Calculated properties

| Crystal | Space group | System | Functional | Remark | Result |
|---|---|---|---|---|---|
| La5Ir2Sn | Fmmm | substitutional Bi on the Sn site, 1 out of 4 | PBEsol | - | electronic DOS in a window of about ±0.4 eV centered on the Fermi energy 0.944 states/eV per atom |
| Hf2SnS6 | P-31m | free-standing 2D crystal, 1L | r2SCAN+D3(BJ) | - | EA 5.76 eV |
| Hf2ZrO | Pnna | - | PBEsol | without LO-TO splitting | top zone-centre optical mode 428 cm^-1 |
| Cs3KNa2P3H3 | R3 | - | mTASK | - | hole eff. mass (directional harmonic avg.) 2.308 m_e |
| Ag4TeSe5(1 1 0) surface | I4/m | 6.2 Å thin film | PBEsol | - | electronic DOS in a window of about ±0.2 eV centered on the Fermi energy 0.595 states/eV per atom |
| Pd4Ni2Ge2Si(0 1 0) surface | Amm2 | 5.4 Å thin film | PET-OMat-S (machine-learned potential) | - | surface formation energy 1.42 J m⁻² |
| α-TeO2 | - | substitutional H on the O site, 1 out of 16 | optPBE-vdW | - | cell spin magnetic moment 1 Bohr magnetons; largest single-site spin moment (m_max) 0.302 Bohr magnetons |
| HfNbMo2N4 | P3m1 | neutral Nb monovacancy, relative to the pure elements, supercell of 32 atoms | PET-OMat-S (machine-learned potential) | - | energy of formation 0.98 eV |
| Ni3Ag3Sn2 | R-3m | - | MACE-MPA-0 (machine-learned potential) | - | Voigt–Reuss–Hill shear modulus 14.09 GPa; isotropic Young's modulus in the Voigt–Reuss–Hill (VRH) scheme 39.72 GPa; c11 160.4 GPa; c12 117.2 GPa; c13 49.75 GPa; c33 57.27 GPa |
| chalcopyrite AgAlSe2 | I-42d | substitutional In on the Al site, 1 out of 10 | r2SCAN | - | substitution energy 0.88 eV |
| Sr2CuO2ClI(1 0 0) surface | I4mm | 5.9 Å thin film | r2SCAN | - | electronic DOS in a window of about ±0.2 eV centered on the Fermi energy 0.318 states/eV per atom |
| Ga5N2P2As | Imm2 | substitutional C on the N site (site 2 of 2), 1 out of 10 | r2SCAN+D3(BJ)-ATM | - | theoretical widest gap in the density of states around EF 0.831 eV; theoretical E_gap (HOMO-LUMO) 0.000 eV |
| La2Pd6Al(10-11) surface | R-3m | 9.6 Å thin film | optB86b-vdW | - | vacuum work function 3.96 eV |
| Y2ScTe2(1 0 0) surface | P4/mbm | 12.0 Å thin film | BEEF-vdW | - | electronic DOS in a window of about ±0.2 eV centered on the Fermi energy 1.121 states/eV per atom |
| BiGaO3 | Pmc21 | - | HSE06 | - | lattice parameter along the a axis 3.624 angstrom; lattice parameter b 5.865 angstrom; c-axis length 6.074 angstrom |
| Y3Sc2In2N7 | R3m | neutral interstitial H, 42-atom simulation cell | r2SCAN | doubtful | cell spin magnetic moment 0.379 Bohr magnetons; largest single-site spin moment (m_max) 0.030 Bohr magnetons |
| W2CoRuCu3Ni | C2/m | - | AM05 | doubtful: it includes the strain energy of another functional's geometry | energy relative to the composition-weighted average of W2Ru2Cu3Ni and W2Co2Cu3Ni in their Fmmm forms 13.71 meV per atom |
| Cs2InCl5 | P4/mmm | substitutional Br on the Cl site (6-fold site), 1 out of 20 | HSE06 | - | theoretical widest gap in the density of states around EF 4.244 eV; theoretical E_gap (HOMO-LUMO) 4.244 eV |
| Cd5HgO6 | C2/m | (010) surface, 10.0 Å film | PBEsol | - | surface formation energy 1.35 J m⁻² |
| RbK2I3 | Immm | - | PBEsol | - | lowest optical phonon frequency at Γ (imaginary shown as negative) 37.21 cm^-1 |
| Co2AgCu2Al5(0 1 0) surface | Cm | 8.0 Å thin film | HSE12s | - | vacuum work function 4.55 eV |
| TiNi2Si2 | I4/mmm | substitutional Al on the Si site, doped with 25% aluminum | SCAN+rVV10 | - | electronic DOS in a window of about ±0.4 eV centered on the Fermi energy 0.702 states/eV per atom |
| V6Nb | R-3 | - | PET-OMat-S (machine-learned potential) | - | V/N 14.2 A^3/atom |
| Li2YBiTe4 | P2/m | substitutional Ti on the Bi site, 1 out of 4 | HSE06 | - | theoretical widest gap in the density of states around EF 1.623 eV; theoretical E_gap (HOMO-LUMO) 1.623 eV; cell spin magnetic moment 1 Bohr magnetons; largest single-site spin moment (m_max) 0.991 Bohr magnetons |
| LaCu2BiO2Te2 | P4mm | neutral O monovacancy, 32-atom simulation cell | HSE06 | - | theoretical widest gap in the density of states around EF 0.984 eV; theoretical E_gap (HOMO-LUMO) 0.984 eV |
| TaSn4S5Se5 | Cm | - | r2SCAN+D3(BJ) | - | average interlayer spacing 6.076 angstrom |
| In2Ga2P3As(0 1 0) surface | Cm | 6.0 Å thin film | HSE06 | - | EA 4.15 eV |
| Ba2SrZn2Ga2 | R-3m | - | HSE06 | - | electronic DOS in a window of about ±0.4 eV centered on the Fermi energy 0.662 states/eV per atom |
| Sn2In3AuS8 | R3m | neutral Sn monovacancy (4-fold site), 28-atom simulation cell | r2SCAN | - | electronic DOS in a window of about ±0.4 eV centered on the Fermi energy 0.231 states/eV per atom |
| Mg3La4Zn | P4/mmm | neutral La monovacancy (14-fold site), 32-atom simulation cell | SG4 | - | electronic DOS in a window of about ±0.4 eV centered on the Fermi energy 1.091 states/eV per atom |
| CaY2In9 | P4/mmm | substitutional Sn on the In site (site 1 of 4), 1 out of 18 | r2SCAN+SOC | - | electronic DOS in a window of about ±0.4 eV centered on the Fermi energy 0.442 states/eV per atom |
| B3 AlP | - | substitutional Te on the Al site, doped with 3.7% tellurium | mTASK | doubtful | cell spin magnetic moment 0.470 Bohr magnetons; largest single-site spin moment (m_max) 0.072 Bohr magnetons |